Aluminum-site molybdenum (Mo_{Al}) in AlSb (1 × 10^20 defects per cm^3, each with charge +1 and 2 unpaired electrons, no phonon scattering by free carriers) was studied in PBEsol (partly with r²SCAN force constants) + T-matrix and Boltzmann transport (remark: the same calculation in r2SCAN missed its lab check on dopants that give free carriers; the defect's scattering is probably a little low; leaves out scattering by the defect's spin or reorientation), where its lattice thermal conductivity κL at room temperature including only the force-constant perturbation of the defect equals 25.4 W m-1 K-1.
An O atom (bonded to 1 In, 1 Ga and 1 Zn; to 2 In, 1 Ga and 1 Zn without the defect; 3.37 Å from the defect) at an O vacancy holding two H (charge 0; as two H on metals; the missing O was bonded to 4 In; nearest metals In at 2.1 Å, In at 2.2 Å, In at 2.4 Å, In at 2.6 Å and In at 3.8 Å) in amorphous In-Ga-Zn oxide (In:Ga:Zn = 3:1:1) was studied in LAK on r²SCAN geometries (remark: such values missed their lab check; a learned potential made the glass; the structure isn't a minimum in HSE06), where its C_Q (e²qQ/h) of ¹⁷O equals 4.23 MHz.
A defect pair of oxygen-site nitrogen and an interstitial fluorine atom (N_{O}–F_{i}) in monoclinic ZrO2 (space group P21/c) (charge -1, spin 1/2, on the O site with 3 Zr at a mean 2.09 Å, about C1 symmetry, nucleus: Zr with 7 O at 2.05 to 2.29 Å, 4.4 Å from the atom with the most spin) was studied in PBEsol on HSE06 geometries (remark: this charge is never the stable one; the isotropic part lacks core polarization), where its ⁹¹Zr anisotropic hyperfine coupling constant b (A∥ = a + 2b) equals -1.69 MHz.
the gas-phase redistribution reaction Al(C2H5)2(CH3) + Al(CH3)3 → 2 Al(C2H5)(CH3)2 was studied in collision theory for hard spheres 5 Å across (remark: not checked against measurements; no saddle was found, and the real rate may be far lower), where its upper bound on log10 k_HPL at 100 °C (k in cm³/molecule/s) equals -9.6, its upper bound on log10 k_HPL at 200 °C (k in cm³/molecule/s) equals -9.5, its upper bound on log10 k_HPL at 300 °C (k in cm³/molecule/s) equals -9.5 and its upper bound on log10 k_HPL at 400 °C (k in cm³/molecule/s) equals -9.5.